1. Sr6RhAg2 [P21/c]: r²SCAN nearest neighbours (Sr–Rh) 2.90 Å, nearest neighbours (Sr–Ag) 3.26 Å
2. Si2Se3S [Cm]: r2SCAN+rVV10 nearest neighbours (Si–S) 2.14 Å, nearest neighbours (Si–Se) 2.28 Å
3. Zr3Nb2Ga3 [P63/mcm]: r²SCAN nearest neighbours (Nb–Nb) 2.73 Å, nearest neighbours (Zr–Ga) 2.77 Å
4. NbV5C3 [C2/m]: r²SCAN nearest neighbours (V–C) 1.98 Å, nearest neighbours (Nb–C) 2.07 Å
5. Gd6FeBi2 [P-62m]: r2SCAN+rVV10 nearest neighbours (Gd–Fe) 2.89 Å, nearest neighbours (Gd–Bi) 3.28 Å
6. Y2IrAl [P21/m]: r²SCAN nearest neighbours (Ir–Al) 2.56 Å, nearest neighbours (Y–Ir) 2.83 Å
7. Ag2Fe(BO3)2 [P-1]: r2SCAN+U nearest neighbours (B–O) 1.36 Å, nearest neighbours (Fe–O) 1.98 Å, nearest neighbours (Ag–O) 2.19 Å
8. Sc2MgMo [Pmmm]: r²SCAN nearest neighbours (Sc–Mo) 2.85 Å, nearest neighbours (Sc–Mg) 3.23 Å
9. SrPd3As2 [C2/m]: r²SCAN nearest neighbours (Pd–As) 2.47 Å, nearest neighbours (Sr–As) 3.21 Å
10. Cs3Rb2NpF9 [P-3m1]: r2SCAN+U nearest neighbours (Np–F) 2.17 Å, nearest neighbours (Rb–F) 2.67 Å, nearest neighbours (Cs–F) 2.87 Å
11. ScRuPtGa [F-43m]: r²SCAN nearest neighbours (Ru–Ga) 2.70 Å, nearest neighbours (Sc–Pt) 2.70 Å, nearest neighbours (Sc–Ru) 2.70 Å
12. Fr3FeBr5 [Ibam]: r2SCAN+U+rVV10 nearest neighbours (Fe–Br) 2.45 Å, nearest neighbours (Fr–Br) 3.61 Å
13. SrRuO4F [C2/m]: r²SCAN nearest neighbours (Ru–O) 1.70 Å, nearest neighbours (Ru–F) 2.34 Å, nearest neighbours (Sr–F) 2.37 Å
14. TaNi2B2 [Cmc21]: r²SCAN nearest neighbours (B–B) 1.79 Å, nearest neighbours (Ni–B) 2.02 Å, nearest neighbours (Ta–B) 2.47 Å
15. RbHgSbCl6 [P312]: r2SCAN+rVV10 nearest neighbours (Sb–Cl) 2.67 Å, nearest neighbours (Hg–Cl) 2.68 Å, nearest neighbours (Rb–Cl) 3.24 Å
16. PtBi2Te [R-3m]: r2SCAN+rVV10 nearest neighbours (Pt–Bi) 2.82 Å, nearest neighbours (Bi–Te) 3.24 Å